Computed values

tetragonal Nb₂Pd₉Sb (space group P4/mmm), neutral Pd vacancy (V_{Pd}) (site 2 of 4), 24 atoms/cell | r2SCAN meta-GGA | density of states within about 0.4 eV of the Fermi energy 0.676 states/eV per atom
hexagonal Ta₃ZnC₂ (space group P6₃/mmc), N on the C site (N_{C}), site fraction 1/16 | DFT (PBEsol) | density of states within about 0.4 eV of the Fermi energy 0.402 states/eV per atom
orthorhombic Hf₂WIrO₈ (space group Cmm2), neutral Hf vacancy (V_{Hf}) (site 1 of 2), 24 atoms/cell | optPBE-vdW | density of states within about 0.4 eV of the Fermi energy 0.395 states/eV per atom
monoclinic AgAu₃In (space group C2/c) | vdW-DF-cx | density of states within about 0.4 eV of the Fermi energy 0.297 states/eV per atom
Sc6Ru5Fe (space group Immm), neutral Fe-on-Ru antisite (site 3 of 3), 24-atom cell | MGGAC | density of states within about 0.4 eV of the Fermi energy 0.544 states/eV per atom | DOS spin polarization near EF -17.48 % | cell spin magnetic moment 6.952 μB | largest local magnetic moment (spin contribution) 2.615 μB
beta-copper(II) orthovanadate, Ta on the vanadium site (Ta_{V}), site fraction 1/4 | DFT (PBEsol) (remark: not the ground state; doubtful: the moment doesn't fit the electron count, so bands are partly filled on this k-mesh) | density of states within about 0.4 eV of the Fermi energy 0.248 states/eV per atom | DOS spin polarization near EF -24.26 % | cell spin magnetic moment 5.727 μB | largest local magnetic moment (spin contribution) 0.584 μB
trigonal Ba₃YSb₂O₉ (space group P3̄m1) | DFT-LDA | density of states within about 0.4 eV of the Fermi energy 0.086 states/eV per atom
cubic Fe₃SnC (space group Pm3̄m) | DFT-LDA | density of states within about 0.4 eV of the Fermi energy 1.168 states/eV per atom